{"formula": "cubic In₂O₃", "case": "Rh substituting for In, on the In site with 6 O neighbours at a mean 2.18 Å, net spin 2 μB at charge +2 and 1 μB at charge +1", "xc": "r2SCAN meta-GGA", "remark": "the carrier changes its orbital on the way; the host also self-traps holes; such barriers missed their lab check, and real ones can be far lower", "classical capture barrier from the configuration-coordinate curves (hole capture at charge +1) [eV]": 0.07, "Marcus capture barrier (hole capture at charge +1) [eV]": 0.07}
{"formula": "Ge", "case": "S-vacancy complex, at the measured lattice, charge -1, spin 1/2, about Cs symmetry, nucleus: Ge with 4 Ge at 2.45 to 2.49 Å, 4.33 Å from the atom with the most spin, mean of 2 alike", "xc": "PBEsol on HSE06 geometries", "remark": "probably depends on the cell's size; sensitive to the k-mesh; the isotropic part lacks core polarization", "isotropic ⁷³Ge hyperfine coupling a [MHz]": -6.69, "axial ⁷³Ge hyperfine coupling b (A∥ = a + 2b) [MHz]": -1.79}
{"formula": "Nb adatom on free-standing monolayer 2H-MoS₂", "xc": "r²SCAN+rVV10", "remark": "the same atoms are lower as another defect; such values missed their lab check", "transition level above valence band (+1/0) [eV]": 0.83, "transition level below conduction band (+1/0) [eV]": 0.94, "transition level relative to the vacuum level (+1/0) [eV]": -5.33, "transition level above valence band (0/-1) [eV]": 2.13, "transition level below conduction band (0/-1) [eV]": -0.37, "transition level relative to the vacuum level (0/-1) [eV]": -4.03}
{"formula": "amorphous In-Ga-Zn oxide (In:Ga:Zn = 3:1:1)", "case": "Ga atom (with a share of the trapped electrons; neighbours O at 1.89, 1.91 and 1.93 Å; nearest metal Zn at 2.43 Å; 4.11 Å from the defect) at interstitial H (charge -1; as a hydroxyl; nearest metals In at 2.6 Å, Zn at 2.8 Å, In at 2.8 Å, In at 2.9 Å and In at 3.0 Å)", "xc": "r2SCAN meta-GGA", "remark": "such values missed their lab check; a learned potential made the glass; it may ionize in a larger cell; metals trap two of the electrons, and in HSE06 such forms are almost never as stable as charge +1; includes a lasting rearrangement of the glass", "quadrupole coupling C_Q of ⁷¹Ga [MHz]": -21.0, "field-gradient asymmetry η": 0.44}
{"formula": "amorphous La2O3", "case": "reaction La-O + H2 → La-H + H-O of one molecule with one La-O bond, at one 2.44 Å bond picked for a low transition state, with the attacked La bonded to 6 O, and the leaving O to 4 La at angles of 90°, 119° and 137° to the bond", "xc": "rev-vdW-DF2 on r²SCAN+rVV10 geometries", "remark": "the same calculation in r2SCAN+rVV10 missed its lab check on reaction energies; a learned potential made the glass; other bonds change too; the search is unsure in glasses with a metal; the attacked bond doesn't fully break", "reaction energy (from the free gas and the empty glass, negative if favourable) [eV]": -0.07}
{"formula": "an O vacancy near the interface of SiO2 on relaxed Si0.25Ge0.75(001)", "case": "0.0 Å into the amorphous SiO2 from interface 1, at a site bonded to 2 Si", "xc": "HISS", "remark": "one site in one model; the same calculation in HSE06 missed its lab check", "effective correlation energy U (charge -1) [eV]": -2.23}
{"formula": "a free-standing (001) film of 6 cation layers cut from polar orthorhombic (Pca21) HfO2", "case": "polar axis c, 1×2 cell, with 2 × (OH⁻ added on the positive face and H⁺ added on the negative face), doped with 2 Sm for Hf and 1 O vacancy per 52 Å² cell, dopants in the outermost cation layer at the polarization's negative face", "xc": "PBEsol on r²SCAN+rVV10 geometries", "remark": "not checked against measurements; sensitive to the arrangement of H", "change on doping in the vacuum-level step (polarization's positive face minus polarization's negative face) [eV]": -0.76}
{"formula": "dissociation of adsorbed SiH₂I₂ into adsorbed SiH₂I and I on CO-precovered Co/Si-terminated CoSi(100) (3.4 CO/nm²)", "case": "1.17 nm² cell", "xc": "rev-vdW-DF2", "remark": "this method missed its lab check on clean surfaces' barriers; an adsorbed state may be short-lived", "activation barrier from the adsorbed reactant [eV]": 0.43}
{"formula": "RhAl", "sg": "No. 221", "case": "vacancy-mediated migration of Ag, on Rh's site, paired with a vacancy of Rh", "xc": "RPBE on r²SCAN geometries", "remark": "the same calculation in r2SCAN missed its lab check; an upper bound", "activation energy of diffusion at a fixed vacancy concentration [eV]": 2.94}
{"formula": "a-Si₃N₄ (4.3 F nm⁻², 4.3 NH nm⁻²)", "case": "etch step (*N)2(*NH)SiF + H2O(g) → (*N)2SiF(OH)···*NH2 (H2O adding across the Si-N back bond (to *NH)), at the Si that starts bonded to F at 1.59, N at 1.69, N at 1.80 and N at 1.84 Å, 1.16 nm² cell", "xc": "HSE06-D3(BJ)//r²SCAN+rVV10", "remark": "r2SCAN+rVV10 missed its lab check on barriers; its edge-sharing tetrahedra may be unusually reactive; one patch of a glass that a learned potential made; one site of one small amorphous model; the surface is metastable, as it has a lower form", "activation barrier (from the adsorbed state) [eV]": 2.01, "transition-state energy (relative to the separated reactants) [eV]": 1.40}
{"formula": "amorphous HfSiO4", "case": "reaction Si-O + H2S → Si-SH + H-O of one molecule with one Si-O bond, at one 1.63 Å bond picked for a low transition state, with the attacked Si bonded to 4 O, and the leaving O to 1 Si and 1 Hf at an angle of 121° to the bond", "xc": "rev-vdW-DF2 on r²SCAN+rVV10 geometries", "remark": "the same calculation in r2SCAN+rVV10 missed its lab check on reaction energies; a learned potential made the glass; other bonds change too; the search is unsure in glasses with a metal", "reaction energy (from the free gas and the empty glass, negative if favourable) [eV]": 0.18}
{"formula": "AlN", "case": "P substituting for Al, net spin 1 μB at charge +1 and 0 μB at charge 0, in a metastable form at charge +1", "xc": "r²SCAN + one-dimensional multiphonon theory with HSE06 coupling", "remark": "one charge is never the lowest (negative U); depends on where the coupling is taken; such values missed their lab check badly, and real capture can be far faster", "direct multiphonon capture cross-section at 300 K (hole capture at charge 0) [cm²]": 7e-18}
{"formula": "gaseous SbO2(OH)", "case": "name: hydroxodioxoantimony", "xc": "binary-encounter-Bethe (BEB) theory on G0W0 levels//ωB97X-D3(BJ)", "remark": "not checked against measurements", "total electron-impact ionization cross section at 12 eV [Å²]": 0.0515, "total electron-impact ionization cross section at 15 eV [Å²]": 0.880, "total electron-impact ionization cross section at 20 eV [Å²]": 2.72, "total electron-impact ionization cross section at 30 eV [Å²]": 5.44, "total electron-impact ionization cross section at 50 eV [Å²]": 8.00, "total electron-impact ionization cross section at 70 eV [Å²]": 8.78}
{"formula": "non-crystalline In–Ga–Zn oxide with [In]:[Ga]:[Zn] = 2:3:1", "case": "O atom (bonded to 2 In, 1 Ga and 1 Zn at 1.89 to 2.33 Å), defect-free, quenched sample 3", "xc": "r2SCAN meta-GGA", "remark": "such values missed their lab check; a learned potential made the glass", "quadrupole coupling C_Q of ¹⁷O [MHz]": 3.03, "field-gradient asymmetry η": 0.11}
{"formula": "amorphous In-Ga oxide (In:Ga = 1:2)", "case": "O atom (bonded to 1 In and 2 Ga at 1.85 to 2.16 Å) (the higher in coupling of 2 such), defect-free, quenched sample 6", "xc": "r2SCAN meta-GGA", "remark": "such values missed their lab check; a learned potential made the glass", "quadrupole coupling C_Q of ¹⁷O [MHz]": 4.70, "field-gradient asymmetry η": 0.70}
{"formula": "1st TS of W-O scission in WO₃ wet etching (etchant HF, water solvent, cluster model WO₂(OH)-OWO₂OH)", "case": "1 further explicit water, etchant at 1 mol/L, a path on which the metal first binds the new group; at this point: W-F forms and H transfer", "xc": "ωB97M-V/SMD//B3LYP-D4", "W-O Wiberg bond order (bond to the leaving group)": 0.74, "intrinsic atomic orbital charge on the central W [e]": 2.11, "intrinsic atomic orbital charge on the leaving O [e]": -0.81, "W-F Wiberg bond order (forming bond)": 0.17}
{"formula": "Cu", "sg": "Fm-3m", "case": "solute Pb on the (111) surface, unreconstructed, with the B step (close-packed, with a triangular microfacet), on the vicinal (332) surface with terraces 11.7 Å wide, one Pb per 7.6 Å of step, with Pb as an adatom on the terrace, in an fcc hollow", "xc": "DFT (PBEsol)", "remark": "not checked against measurements; on a coarse k-mesh", "energy above its best site as an adatom on the terrace [eV]": 0.02}
{"formula": "N(CH₃)₃ adlayer on the Al/Cu-terminated (001) surface of η2-CuAl (axis setting b < c < a)", "case": "1.23 nm² cell", "xc": "optB88-vdW//rev-vdW-DF2", "remark": "not checked against measurements", "mean adsorption energy per adsorbate (negative if bound) (0.8 per nm²) [eV]": -1.31, "mean adsorption energy per adsorbate (negative if bound) (1.6 per nm²) [eV]": -1.27, "mean adsorption energy per adsorbate (negative if bound) (2.4 per nm²) [eV]": -1.20}
{"formula": "slab model of the orthorhombic Pbcn HfO₂ (100) surface (free-standing, 5 cation layers)", "case": "indexed on a 4.9 × 5.7 × 5.2 Å cell, bare", "xc": "one-shot HSE06 on r²SCAN+rVV10 orbitals and geometries", "remark": "not checked against measurements; it may have no barrier to the lower form; only metastable", "surface energy (mean of both faces) [J/m2]": 1.95, "energy relative to the bulk monoclinic (P21/c) phase [meV per cation]": 788.1}
{"formula": "4H-SiC", "sg": "P63mc", "case": "Cl on C's site next to Ga on Si's site, 4H polytype, charge +1, spin 1/2, on the hexagonal site of C and the hexagonal site of Si, about Cs symmetry, nucleus: Si with 3 C at 1.83 Å, 1 Cl at 2.47 Å and 3 Si at 2.62 to 2.63 Å, with the most spin", "xc": "r²SCAN on HSE06 geometries", "net spin on the atom (in its Voronoi cell) [electrons]": 0.316}
{"formula": "initially bare wurtzite ZnO(10-10), after replacing 1.5 O per nm² by 2 Br each", "case": "removal of one surface atom as ZnBr2(g), 1.34 nm² cell", "xc": "r²SCAN+rVV10", "remark": "not checked against measurements; a rebuilt layer, which a real surface needn't reach; an upper bound", "removal energy (at the easiest site found, with any ligands taken from the surface) [eV]": 3.09}
{"formula": "WC", "sg": "P-6m2", "case": "free-standing 0.71 nm thick (0001) film, 5 atomic layers, both faces W-terminated, with 6.8 O atoms/nm² adsorbed in an ordered layer on the top face", "xc": "PBEsol + non-self-consistent spin-orbit coupling on rescaled r²SCAN geometries", "density of states at the Fermi level (per atom of the conductor) [states/(eV atom)]": 0.314}
{"formula": "uncovered (111) face of iridium", "case": "loss peak (mostly the Si-H stretch of SiH2 bonded to three Ir; the lower in wavenumber of 2 such) in the infrared difference spectrum (after less before, reacting groups only, field normal to the surface, 20 cm-1 line width) of the step SiH3* → SiH2* + H* (earlier: SiH4 dissociates at its bond to H), 1.0 nm² cell", "xc": "r²SCAN+rVV10", "remark": "such values missed their lab check in r2SCAN+rVV10; one H had left the Si atom beforehand, which the equation doesn't show; the product may have lower forms", "harmonic wavenumber [cm-1]": 2116}
{"formula": "ordered Hf₀.₅Zr₀.₅O₂", "sg": "No. 7", "case": "Ga substituting for Hf paired with N substituting for O, polar orthorhombic phase, Hf and Zr in alternate (001) planes, charge +3, spin 1/2, on the O site with 1 Hf and 2 Zr at a mean 2.11 Å, about C1 symmetry, nucleus: O with 1 N at 1.35 Å, 1 Hf at 2.16 Å and 1 Zr at 2.36 Å, 1.35 Å from the atom with the most spin", "xc": "HSE06 hybrid DFT", "isotropic ¹⁷O hyperfine coupling a [MHz]": -9.76, "axial ¹⁷O hyperfine coupling b (A∥ = a + 2b) [MHz]": -21.3, "quadrupole coupling eQVzz/h of ¹⁷O [MHz]": -13.0, "field-gradient asymmetry η": 0.54, "net spin on the atom (in its Voronoi cell) [electrons]": 0.111, "net s spin on the atom (in its PAW sphere) [electrons]": 0.002}
{"formula": "antipolar orthorhombic (Pbca) ZrO2 with La on 6.25% of the cation sites and compensating vacancies on 1.56% of the O sites", "case": "clamped to the polar phase's (111) plane at -2% biaxial strain, in its own lowest orientation, one quasi-random Zr30La2O63 cell", "xc": "HSE06 on r²SCAN+rVV10 geometries", "remark": "not checked against measurements", "highest filled level relative to the polar Pca21 film's (aligned at the anions) [eV]": -0.01, "lowest empty level relative to the polar Pca21 film's (aligned at the anions) [eV]": -0.22}
{"formula": "wurtzite BeO", "case": "F substituting for O, charge -1, Cs symmetry", "xc": "PBEsol at r²SCAN's lattice", "bond length F-Be (the shortest at the defect) [Å]": 1.500}
{"formula": "Ge monovacancy in the vicinity of the Si₀.₇₅Ge₀.₂₅(001)/SiO₂ interface with Si₀.₇₅Ge₀.₂₅ epitaxially strained to Si", "case": "6.1 Å into the Si0.75Ge0.25 from interface 2, at a site bonded to 1 Ge + 3 Si", "xc": "HSE06 hybrid DFT", "remark": "one site in one model; shallow levels aren't counted; a nearby site is lower; a lower state of another sort isn't counted", "stable charge with the Fermi level at the VBM of Si0.75Ge0.25 [e]": 0.00, "stable charge with the Fermi level at the CBM of Si0.75Ge0.25 [e]": -2}
{"formula": "CoSi₂", "sg": "No. 225", "case": "cleavage fracture on a (111) plane decorated with Ge_Si substitutional defects, fluorite-type structure, 2.05 Ge per nm² or 1 per 4 primitive cells of the plane, neutral cell, cut between atomic planes 1.53 Å apart, with Si outermost on both sides, with Ge on the relaxed surface after cleaving", "xc": "r2SCAN meta-GGA", "work function (of the face with Ge) [eV]": 5.11}
{"formula": "hydroxylated β-Ga₂O₃(010) surface (5.8 terminal OH nm⁻², 5.8 bridging OH nm⁻²)", "case": "reaction O-H* + Sn(OMe)4 → O-Sn(OMe)3* + MeOH (first ligand exchange), 1.37 nm² cell", "xc": "rev-vdW-DF2//r²SCAN+rVV10", "remark": "r2SCAN+rVV10 missed its lab check on barriers; a higher saddle may lie on the way; other bonds change too; the path ends above the lowest product, and the step's own rise may be far lower", "overall barrier (largest rise from any state to a later one, desorption included) [eV]": 2.55}
{"formula": "bare (110)-oriented InP substrate", "case": "etch step *PH + HCl(g) → Cl (on 1 In) + *PH-H (HCl splitting its H-Cl bond; once the site has reacted with 1 HCl), 1.47 nm² cell", "xc": "rev-vdW-DF2//r²SCAN+rVV10", "remark": "not checked against measurements; a barrierless path may exist", "activation barrier (from the adsorbed state) [eV]": 0.78, "transition-state energy (relative to the separated reactants) [eV]": -0.02, "reverse barrier [eV]": 0.48}
{"formula": "combined attack of HF(aq) and H₃O⁺(aq) that cleaves the Si–N bond in silicon nitride modeled as the cluster Si(OH)₃-NHSi(NH₂)₃", "case": "3 further explicit waters, etchant at 1 mol/L, its parts already together, associative path", "xc": "ωB97M-V/SMD//B3LYP-D4", "remark": "this method missed its lab check", "Gibbs energy of the product complex relative to the separated reactants (25 °C) [kJ/mol]": -88.6}
{"formula": "the second transition state in the aqueous cleavage of the Si-Si bond of Si(SiH3)(OH)2-SiH3 (a cluster model of silicon) by OH⁻", "case": "no further explicit waters, etchant at 1 mol/L, associative path; at this point: Si-Si breaks", "xc": "ωB97M-V/SMD//B3LYP-D4", "Si-Si Wiberg bond order (bond to the leaving group)": 0.34, "intrinsic atomic orbital charge on the central Si [e]": 1.42, "intrinsic atomic orbital charge on the leaving Si [e]": -0.16}